DFT results

tetragonal Ga2AlAs3 (#119) by PET-OMat-S (machine-learned potential) (remark: without LO-TO splitting) → maximum zone-center phonon frequency (no LO-TO splitting) 364 cm⁻¹
orthorhombic chromium(II) chloride (#36) by HSE06+D3 (remark: not the ground state) → bulk modulus B 17 GPa
PtSCl2 (P-1), -1.2% biaxial strain in the (100) plane by GLLB-SC → computed smallest direct gap 3.094 eV
cubic tungsten (#223), -1% uniaxial strain parallel to [111] by LAK (remark: doubtful: the k-mesh, or the interpolation on it, may be too coarse) → density of states within about 0.2 eV of the Fermi energy 0.293 states/eV per atom
triclinic C4H12I4N2 (#2), at p = 3 GPa by TASK → m_h* (harmonic average over directions) 1.213 m0
monoclinic ordered Cu2GeTe0.5S0.5Se2 (#8), -3% biaxial strain parallel to (010) by HSE06 → V/N 21 Å³ per atom
monoclinic Zr4CoSi4 (#12) by HSE06 → computed electronic band gap 0.0 eV
triclinic FeSCl7 (#1) by PET-OMat-S+D3(BJ) (machine-learned potential) → V/N 26 Å³ per atom
triclinic Fe10CoPd (#2) by r2SCAN → V/N 12 Å³ per atom
triclinic C10H10Cl2CdN6O2 (#2), +1.2% biaxial strain parallel to (001) by rVV10 (remark: doubtful) → m_e* 3.78 m0
Be2Hf (P6/mmm), +0.75% uniaxial strain along [11-20] by PBEsol → lowest ω_opt(Γ) (< 0 if imaginary) 368.2 cm⁻¹
cubic Sc2Rh6B (#225) by HSE06 → density of states within about 0.2 eV of the Fermi energy 0.416 states/eV per atom